{"formula": "SiOCH, modeled as methylated amorphous SiO₂ with 2.8 Si-CH₃ and 1.4 OH per nm²", "case": "(dimethylamino)dimethyl(3,3,3-trifluoropropyl)silane adsorbed, simulation cell cross-section 1.45 nm²", "xc": "ωB97M-V//r²SCAN+rVV10", "remark": "not checked against measurements; one patch of a glass that a learned potential made; the slab may have a lower form", "molecular adsorption energy (negative if bound) [eV]": -0.91}